{"compound": "gallium monoarsenide (GaAs)", "system": "vacant Ga site next to H in an interstitial position, charge 0, spin 1, about Cs symmetry, nucleus: Ga with 4 As at 2.44 to 2.47 Å, 2.44 Å from the atom with the most spin, mean of 2 alike", "method": "PBEsol on HSE06 geometries", "remark": "the ground state is unsure; not a gapped ground state in this method; the isotropic part lacks core polarization", "isotropic hyperfine parameter a(⁶⁹Ga) [MHz]": -12.5, "dipolar hyperfine coupling T(⁶⁹Ga) (A∥ = A_iso + 2T) [MHz]": 1.52}
{"compound": "amorphous indium-zinc oxide (1:3 In:Zn)", "system": "O atom (bonded to 1 In and 3 Zn; 3.25 Å from the defect) at interstitial H (charge +1; as a hydroxyl; nearest metals Zn at 2.2 Å, Zn at 2.3 Å, In at 2.7 Å, In at 2.8 Å and Zn at 2.9 Å)", "method": "HSE06 on r2SCAN geometries", "remark": "such values missed their lab check; a learned potential made the glass", "¹⁷O NMR quadrupolar coupling parameter C_Q [MHz]": -1.54}
{"compound": "tetragonal niobium monoarsenide (NbAs)", "space_group": "#109", "system": "self-supporting film (orientation (001), thickness 1.77 nm), 12 atomic planes, asymmetric terminations, upper face ending in Nb and carrying ordered N adatoms at a coverage of 8.3 nm⁻², 300 K, in-plane transport along the less conducting <100> axis, site-projected within atomic spheres", "method": "DFT-r2SCAN", "fraction of the ballistic conductance carried by the adsorbed N atoms [%]": 6.8, "fraction of the ballistic conductance carried by layer 1 from the top (Nb) [%]": 11.9, "fraction of the ballistic conductance carried by layer 2 from the top (As) [%]": 5.2, "fraction of the ballistic conductance carried by layer 3 from the top (Nb) [%]": 16.1, "fraction of the ballistic conductance carried by layer 4 from the top (As) [%]": 2.0, "fraction of the ballistic conductance carried by layer 5 from the top (Nb) [%]": 9.0}
{"compound": "α-hexaboron monoxide", "method": "optB88-vdW//rev-vdW-DF2", "remark": "not checked against measurements", "ΔH_f (from α-boron and O₂ gas) [eV per atom]": -0.76}
{"compound": "reaction Ru(cymene)(tmm)(g) + 7/2 chd(g) → Ru(s) + 35/6 C6H6(g) + 13/2 H2(g)", "system": "chd: 1,3-cyclohexadiene, cymene: p-cymene, tmm: trimethylenemethane", "method": "r2SCAN+rVV10//rev-vdW-DF2", "remark": "this method missed its lab check, putting depositions too far uphill", "ΔE_elec of reaction [eV]": 0.44, "reaction free energy at 200 °C with each gas at 1 bar [eV]": -5.40, "reaction free energy at 300 °C with each gas at 1 bar [eV]": -6.34, "reaction free energy at 400 °C with each gas at 1 bar [eV]": -7.29}
{"compound": "aluminium nitride (AlN)", "system": "Be replacing Al, ground-state configuration in each charge state", "method": "DFT-HSE06", "remark": "not checked against measurements", "minimum principal component of the elastic dipole tensor for q = 0 (positive = expansive) [eV]": -3.5, "second-largest principal component of the elastic dipole tensor for charge state 0 (positive if the defect expands the lattice) [eV]": -3.5, "maximum eigenvalue of the elastic dipole tensor P_ij for q = 0 (positive = expansive) [eV]": -0.7}
{"compound": "Nd-substituted wurtzite GaN (16.7% cation-site substitution)", "system": "zero external stress, single Ga₄₀Nd₈N₄₈ SQS cell, lowest-lying free (unconstrained) switching path found, 48-f.u. cell", "method": "r2SCAN+rVV10", "remark": "4f levels left out", "V/N_cation at the transition state [Å^3]": 25.68, "c/a ratio at the saddle point": 1.638, "calculated bandgap energy (at the transition state) [eV]": 1.79}
{"compound": "bare α-Al2O3(0001)", "system": "ordered monolayer of the alcohol C10H5F17O (R-OH → RO* + H*, R = 1H,1H,2H,2H-perfluorodecyl, H* on a surface anion), 3.41 molecules per nm², 2 per cell", "method": "r2SCAN+rVV10 on rev-vdW-DF2 geometries", "remark": "not checked against measurements", "ΔE_rxn per molecule (vs uncoated surface + gas, negative if favourable) [eV]": -2.78}
{"compound": "one Co atom on suspended single-layer 1H-WSe₂ with a vacancy cluster of one W plus three nearest-neighbour Se atoms, cut from the top face", "method": "rev-vdW-DF2 on r2SCAN+rVV10 geometries", "remark": "not checked against measurements; assumes that the spin changes freely; leaving the opening costs more", "ΔE‡ for downward passage through the sheet, relative to the landing site on the upper face [eV]": 0.24}
{"compound": "cubic indium monophosphide (InP)", "space_group": "#216", "system": "under (111)[1̄1̄2] shear, all other stress components relaxed", "method": "DFT-r2SCAN", "change in volume when sheared to 21% strain [%]": -0.9, "change in volume when sheared to 24.5% strain [%]": -1.1, "change in volume when sheared to 28% strain [%]": -1.4}
{"compound": "dissociation of YBr₂(NH₂)⁺ into YBr₂ and NH₂⁺ in the gas phase", "method": "ωB97M-V//ωB97X-D3(BJ)", "remark": "not checked against measurements", "0 K dissociation energy [eV]": 6.41}
{"compound": "gas-phase dissociative ionization e⁻ + InH3(PMe3) → InH3⁺ (as loosely held pieces) + PMe3 + 2 e⁻", "method": "ωB97M-V//ωB97X-D3(BJ)", "remark": "not checked against measurements", "thermochemical onset at 0 K [eV]": 10.48}